r²SCANh run on Al₂NP (No. 31), biaxially strained by +1% in the (001) plane finished: theoretical band gap = 1.19 eV
MACE-MPA-0 (machine-learned potential) run on AlAsO₄ (No. 4) finished: lowest optical phonon at the zone centre (negative if imaginary) = -30.94 cm⁻¹
PBEsol run on CrAlGa₃ (No. 166) finished: volume = 17.5 Å³ per atom
r²SCAN run on In₂GaP₂As (No. 119), biaxially strained by +1.5% in the (001) plane finished: energy relative to the unstrained cell = 3.320 meV/atom, mean in-plane stress, positive in tension = 1.445 GPa
PBEsol run on Mg2PdNi (P4/mmm) finished: volume = 14.6 Å³ per atom
r²SCAN run on MoB₃ (No. 166), biaxially strained by +0.8% in the (0001) plane finished: strain normal to the (0001) plane = -0.574 %
PBEsol run on Cd₂Br₃Cl₃ (No. 5) finished: density = 3.354 g/cm³, mean distance to the nearest neighbour = 2.473 Å, lattice constant a = 12.03 Å, lattice constant b = 6.218 Å, lattice constant c = 9.180 Å, β of the conventional cell = 124.6 °
LDA run on Ba2GaTaO6 (Fm-3m) (remark: without LO-TO splitting) finished: highest zone-center phonon = 811 cm⁻¹
EAM (force field) run on WAl₅ (No. 155) (remark: doubtful: it relaxed to a cell whose proportions differ from the given one's by over 8%; without LO-TO splitting) finished: highest zone-center phonon = 275 cm⁻¹
MS2 run on Zr₂Pb₂CGe₃ (No. 25) (remark: doubtful: it includes the strain energy of another functional's geometry) finished: formation energy = 0.46 eV per atom
HSE06+BSE run on SnO2 (P3221) finished: refractive index at 589 nm with excitons = 2.175; vs measured: SnO2 (P42/mnm): refractive index 1.997 (at 589 nm)
r²SCAN run on Li2LaBiS4 (P2/m) finished: mean distance from S to its 6 nearest neighbours = 2.821 Å